* Hf5IrGa2 (space group I4/mmm): MACE-MPA-0 (machine-learned potential) B0 133 GPa
* AgSc2CSn (space group P4/mmm), on the lattice of MgSc2CSn: BEEF-vdW B0 94 GPa
* Ca3 Pt4 Sc1 (space group No. 123): r2SCAN B0 88 GPa
* Al1 Co6 Rh1 (space group No. 187): PET-OMat-S (machine-learned potential) B0 106 GPa
* 1T-ZrSe2 (space group P-3m1), at 0.5 GPa: rVV10 B0 39 GPa
* K1 Se2 Ta1 (space group No. 194): MACE-MPA-0 (machine-learned potential) B0 60 GPa
* In2 Ni1 Zr6 (space group No. 189): SevenNet-l3i5 (machine-learned potential) B0 94 GPa
* Cd1 F6 Sn1 (space group No. 148): PBEsol B0 14 GPa
* AgLiIn2Te4 (space group P1): PET-OMat-S+D3(BJ) (machine-learned potential) B0 31 GPa
* Co1 Li1 Na1 S2 (space group No. 8): PBEsol B0 45 GPa
* Hf1 Li1 Ni4 (space group No. 216): PBEsol B0 170 GPa
* Mn3 Pt1 (space group No. 223): HSE06 (remark: not the ground state) B0 102 GPa [experimental value: Mn3 Pt1 (Pm-3m): bulk modulus = 111 GPa]
* Li1 Pt2 Zr1 (space group No. 123), cell parameters taken from LiNbPt₂: MACE-MPA-0 (machine-learned potential) B0 168 GPa
* In1 Mn1 (space group No. 123): HSE06 B0 60 GPa
* FeRh2Ga3 (space group P4/mmm), on the lattice of FeRh2Al3: r2SCAN B0 233 GPa
* CdHg2ZnTe4 (space group I-4): PBEsol B0 44 GPa